Calculated properties

## ScPdGa [Pnma, No. 62], (001)-oriented surface, 15.0-Å-thick slab
r2SCAN+SOC results
density of states within about 0.2 eV of the Fermi energy: 0.679 states/eV per atom

## La2PtGa [P2_1/m, No. 11], (010)-oriented surface, 13.0-Å-thick slab
r2SCAN+SOC results
density of states within about 0.2 eV of the Fermi energy: 0.943 states/eV per atom

## SrMnRhGe2, (100)-oriented film, ≈8 Å thick, Mn → Ti substitution at the outermost Mn sites
DFT-HSE06 results
density of states within about 0.2 eV of the Fermi energy: 0.357 states/eV per atom
spin polarisation of the electronic states near the Fermi level: 15.03 %
maximum local spin moment: 3.982 Bohr magnetons

## YHfSb [P4/nmm, No. 129], (001)-oriented surface, 8.1-Å-thick slab
DFT-PBEsol results
remark: doubtful
density of states within about 0.2 eV of the Fermi energy: 0.833 states/eV per atom

## Au4Cu2Zn3 [C2/m, No. 12], (001)-oriented surface, 11.8-Å-thick slab
BEEF-vdW results
remark: doubtful: the k-mesh, or the interpolation on it, may be too coarse
density of states within about 0.2 eV of the Fermi energy: 0.260 states/eV per atom

## Pd7SnGe2 [I4/mmm, No. 139]
DFT-PBEsol results
density of states within about 0.2 eV of the Fermi energy: 0.359 states/eV per atom
Hill-averaged shear modulus GH: 55.48 GPa
Hill-averaged Young's modulus: 150.2 GPa
elastic modulus C11: 227.4 GPa
elastic modulus C12: 155.7 GPa
elastic modulus C13: 133.2 GPa

## SrMgLaIn, (110)-oriented film, ≈14 Å thick, In → Pb substitution at the outermost In sites
vdW-DF2 results
density of states within about 0.2 eV of the Fermi energy: 0.845 states/eV per atom

## Ti2Co3Al2 [R3m], (11-20) surface, 5.5 Å film
DFT-PBEsol results
remark: doubtful: the cells may differ in a second way, such as a distortion that only some of them made, so their differences needn't come from the stated change
density of states within about 0.2 eV of the Fermi energy: 0.964 states/eV per atom

## Zr3Pt3ZnAl2 [Amm2], (010) surface, 12.2 Å film
HSEsol+SOC results
density of states within about 0.2 eV of the Fermi energy: 0.454 states/eV per atom

## SrPdAgAs2 [P4/nmm, No. 129], (100)-oriented surface, 4.4-Å-thick slab
DFT-PBEsol results
density of states within about 0.2 eV of the Fermi energy: 0.462 states/eV per atom

## TiAg4 [I4/m], (100) surface, 16.1 Å film
HSEsol results
density of states within about 0.2 eV of the Fermi energy: 0.464 states/eV per atom

## Ca2LaAg2Ge2 [R-3m, No. 166], (11-20)-oriented surface, 9.1-Å-thick slab
DFT-HSE06 results
density of states within about 0.2 eV of the Fermi energy: 0.315 states/eV per atom

## Mo5Ir4Ni [P4/mmm], (101) surface, 10.8 Å film
DFT-r2SCAN results
density of states within about 0.2 eV of the Fermi energy: 0.794 states/eV per atom

## Hf6FeNi [I4/mmm, No. 139]
DFT-HSE06 results
density of states within about 0.2 eV of the Fermi energy: 0.752 states/eV per atom

## ScCo4Sn2Ge4 [I-42m, No. 121], (100)-oriented surface, 9.7-Å-thick slab
DFT-PBEsol results
density of states within about 0.2 eV of the Fermi energy: 0.663 states/eV per atom

## MnCo3 [R-3m, No. 166], (0001)-oriented surface, 3.9-Å-thick slab
DFT-HSE06 results
density of states within about 0.2 eV of the Fermi energy: 0.197 states/eV per atom
spin polarisation of the electronic states near the Fermi level: -0.38 %
maximum local spin moment: 4.035 Bohr magnetons

## MnCo4 [I4/m, No. 87], (101)-oriented surface, 8.7-Å-thick slab
HISS results
density of states within about 0.2 eV of the Fermi energy: 0.119 states/eV per atom
spin polarisation of the electronic states near the Fermi level: 88.81 %
maximum local spin moment: 4.060 Bohr magnetons

## Ag2CuInS4 [I-4, No. 82], (100)-oriented surface, 14.0-Å-thick slab
DFT-r2SCAN results
density of states within about 0.2 eV of the Fermi energy: 0.536 states/eV per atom

## half-Heusler GdPdBi, (110)-oriented surface, 11.8-Å-thick slab
PBEsol+U results
density of states within about 0.2 eV of the Fermi energy: 0.179 states/eV per atom
spin polarisation of the electronic states near the Fermi level: 23.42 %
maximum local spin moment: 6.929 Bohr magnetons

## Ti4CuZn [P4/mmm, No. 123]
optPBE-vdW results
density of states within about 0.2 eV of the Fermi energy: 0.942 states/eV per atom

## LaZnAsN [R3m, No. 160], (11-20)-oriented surface, 5.9-Å-thick slab
DFT-r2SCAN results
density of states within about 0.2 eV of the Fermi energy: 0.824 states/eV per atom

## Ta2MnFe [Fm-3m, No. 225], (110)-oriented surface, 4.3-Å-thick slab
LDA (VWN) results
density of states within about 0.2 eV of the Fermi energy: 1.342 states/eV per atom
spin polarisation of the electronic states near the Fermi level: -32.71 %
maximum local spin moment: 0.941 Bohr magnetons

## Co2AgCu [R-3m, No. 166], (11-20)-oriented surface, 3.9-Å-thick slab
DFT-HSE06 results
density of states within about 0.2 eV of the Fermi energy: 0.255 states/eV per atom
spin polarisation of the electronic states near the Fermi level: -1.13 %
maximum local spin moment: 2.154 Bohr magnetons

## MgTiTa [P4/nmm, No. 129], (110)-oriented surface, 6.9-Å-thick slab
DFT-PBEsol results
density of states within about 0.2 eV of the Fermi energy: 1.313 states/eV per atom

## PtB [P-3m1, No. 164], (10-10)-oriented surface, 8.0-Å-thick slab
DFT-HSE06 results
density of states within about 0.2 eV of the Fermi energy: 0.248 states/eV per atom

## Ni5SiSe2 [I4/mmm, No. 139], atomically thin sheet, 3L
r2SCAN+D3(BJ) results
density of states within about 0.2 eV of the Fermi energy: 0.542 states/eV per atom

## Pt2Se3Te [P2/m], sheet, 2 layers
r2SCAN+rVV10 results
density of states within about 0.2 eV of the Fermi energy: 0.183 states/eV per atom

## Y3ScAg2 [P4/mmm], (101) surface, 13.6 Å film
DFT-PBEsol results
density of states within about 0.2 eV of the Fermi energy: 1.272 states/eV per atom

## Ru2NiAl2 [I4mm], (110) surface, 8.3 Å film
optB86b-vdW results
density of states within about 0.2 eV of the Fermi energy: 0.992 states/eV per atom

## Pt5Ni, (010)-oriented film, around 12 Å in thickness
vdW-DF2 results
density of states within about 0.2 eV of the Fermi energy: 1.615 states/eV per atom
spin polarisation of the electronic states near the Fermi level: -30.08 %
maximum local spin moment: 0.661 Bohr magnetons

## HfZr2Ag, (110)-oriented film, ≈9 Å thick, Zr → Sc substitution at the outermost Zr sites
HISS results
density of states within about 0.2 eV of the Fermi energy: 0.559 states/eV per atom

## NbRh [P4/mmm, No. 123], (101)-oriented surface, 9.1-Å-thick slab
WC results
density of states within about 0.2 eV of the Fermi energy: 0.988 states/eV per atom